Crystal & Space group & Case & Method & Remark & Result \\
\hline
non-crystalline Si2N2O & - & reaction Si-N + H2 → Si-H + H-N of one molecule with one Si-N bond, at one 1.75 Å bond picked as typical, with the attacked Si bonded to 1 O and 3 N, and the leaving N to 3 Si at angles of 119° and 132° to the bond, in the product & r²SCAN+rVV10 & a learned potential made the glass & internuclear distance r between the attacked silicon and the leaving nitrogen 2.48 Å; Si···H separation of the attacked centre and the guest molecule's attacking atom 1.45 Å; distance between the attacking H of the molecule and the transferred H 2.96 Å; N···H distance (leaving atom to transferred atom) 1.02 Å \\
polar orthorhombic (Pca21) Hf0.5Zr0.5O2 & - & clamped to the polar phase's (001) plane at -2% biaxial strain, in its own lowest orientation, one quasi-random Hf16Zr16O64 cell & DFT-LDA & not checked against measurements & shortest edge length of the pseudo-cubic unit cell 4.897 Å; middle pseudocubic lattice parameter 5.094 Å; longest pseudocubic lattice parameter 5.215 Å \\
amorphous SiO2 & - & reaction Si-O + H2S → Si-SH + H-O of one molecule with one Si-O bond, at one 1.63 Å bond picked for a low transition state, with the attacked Si bonded to 4 O, and the leaving O to 2 Si at an angle of 117° to the bond & r²SCAN+rVV10 & not checked against measurements; a learned potential made the glass & energy of the unreacted molecule adjacent to the bond vs. the isolated molecule and guest-free glass -0.28 eV \\
Fd-3m Si_(1−x)Te_x with x = 1.56% (7.7×10²⁰ substitutional Te atoms per cm³) & - & without spin-orbit coupling, periodic arrangement of neutral dopant atoms, undoped bulk r2SCAN cell dimensions & LAK on r²SCAN geometries & the same calculation in HSE06 missed its lab check & theoretical doping-induced band gap change between the host-like band edges -0.109 eV \\
gas-phase reaction SiMe3(SiH3) → SiMe2(SiH3) + Me & - & - & ωB97M(2)//PBE0-D3(BJ) & - & bond dissociation enthalpy at 298 K 376.3 kJ mol⁻¹ \\
Ga-doped Ge (Fd-3m, 3.12 at.% substitutional Ga, 1.4×10²¹ cm⁻³) & - & periodic dopants in charge state q = 0, undoped lattice parameters from r2SCAN, w/o SOC, CB edge taken as E_c(L) & HSE06 on r²SCAN geometries & not checked against measurements & depth of the Fermi level below the VBM (pristine host, same hole density, compensating jellium) 0.492 eV \\
oxidative attack of peracetic acid on the Ge–Si bond of GeH2(SiH3)–SiH3 (a cluster mimicking SiGe) in aqueous medium & - & microsolvated by 3 additional waters, 1 mol/L etchant, concerted oxidation & r²SCAN-D4/SMD//B3LYP-D4 & this method missed its lab check; the change with temperature is unreliable; ωB97M-V's barriers for Ge and SiGe are far above those from measured etch rates & common logarithm of the transition-state theory (TST) rate per bond per second in 1 molar etchant at 80 °C 0.8 \\
layered hexagonal (held flat) Al0.75Sc0.25N with Y on 16.7% of the cation sites & - & clamped to the wurtzite phase's (0001) plane at +1% biaxial strain, one quasi-random Al28Sc12Y8N48 cell & GGA-PBEsol & not checked against measurements & ΔE relative to the wurtzite film 142.7 meV per formula unit \\
monoclinic gallium(III) oxide & - & germanium substitutional on gallium adjacent to a gallium vacancy (GeGa–VGa), charge -2, on the Ga site with 4 O at 1.84 to 1.87 Å, atom: Ge with 6 O at 1.85 to 1.94 Å, part of the defect & r²SCAN ΔSCF & such values missed their lab check & Ge 2p core-level binding energy shift relative to substitutional Ge on the Ga site in charge state +1 -1.85 eV; initial-state component of the Ge 2p XPS chemical shift, referenced to germanium substituting for gallium in the +1 charge state -1.85 eV; final-state contribution to the Ge 2p core-level shift relative to Ge on the Ga site in charge state +1 0.00 eV \\
gaseous SbF2Cl⁻ & - & doublet, anion of: chlorodifluoroantimony & ωB97X-D3(BJ) & - & integrated spin density on the Cl atom (Hirshfeld partitioning) 0.05 \\
InGaZnO4 (amorphous, quench rate = 270 K/ps) & - & O atom (bonded to 1 In and 2 Ga; 2.61 Å from the defect) at an O vacancy holding one H (charge -1; as H on metal; the missing O was bonded to 2 In and 2 Zn; nearest metals Zn at 1.7 Å, Zn at 1.9 Å, In at 2.7 Å, In at 2.7 Å and Ga at 3.2 Å) & LAK on r²SCAN geometries & such values missed their lab check; a learned potential made the glass; metals trap two of the electrons, and in HSE06 such forms are almost never as stable as charge +1; includes a lasting rearrangement of the glass & oxygen-17 quadrupolar coupling C_Q 4.31 MHz \\
adsorbed ethanol on the bare (110) surface of molybdenum & - & undissociated, 0.89 molecules/nm² & rev-vdW-DF2 & - & shortest O-Mo bond length between adsorbate and surface 2.36 Å \\
cubic boron nitride & No. 216 & interstitial boron (B_i), charge 0, spin 1/2, about C2v symmetry, nucleus: B with 1 N at 1.28 Å and 2 B at 1.55 Å, part of the defect, 1.28 Å from the atom with the most spin & PBEsol on HSE06 geometries & - & a_iso(¹¹B) -29.2 MHz; dipolar hyperfine coupling T of ¹¹B (A∥ = a_iso + 2T) 17.2 MHz; ¹¹B quadrupolar coupling constant C_Q 6.21 MHz; local spin population from Voronoi analysis 0.118 electrons \\
interstitial C near the SiO2/4H-SiC interfaces on both polar faces & - & 3.3 Å into the amorphous SiO2 from interface 1, the Si face, (0001), of 4H-SiC against SiO2, bonded to 1 O + 1 Si at charge +2, bonded to 1 O + 2 Si at charge -2 & HSE & one site in one model & spin-only total magnetic moment of the supercell, charge state -2 0.00 μ_B; minimum bond length at the C atom (C–O bond), charge state -2 1.435 Å; q_IAO(C), charge state -2 -0.81 e \\
clean W(110) & - & reaction RuCpEt(CO)2 → Ru(C5H5)(CO)2* + Et* (RuCpEt(CO)2 = dicarbonyl(cyclopentadienyl)(ethyl)ruthenium), supercell area 1.13 nm², p_gas = 10 Pa & transition-state theory on r²SCAN+rVV10 & this method missed its lab check on sticking probabilities; with estimated vibrations & lg(A/s⁻¹) for the forward reaction of the adsorbed reactant, T = 250 °C 13.1; decadic logarithm of the rate coefficient in s⁻¹ for reaction out of the adsorbed state at 250 °C 8.2 \\
self-trapped holes (a peroxide at charge +2) in amorphous In-Zn oxide (In:Zn = 1:3) & - & on atoms within a few Å of an O site at the top of the valence band, originally bonded to Zn at 1.91 Å, Zn at 1.93 Å, Zn at 1.97 Å, Zn at 2.18 Å & HSE & a learned potential made the glass; not checked against measurements, and a related check on crystals missed; a single hole may be bound too weakly; one site in one model & effective electron correlation energy (U) -0.78 eV \\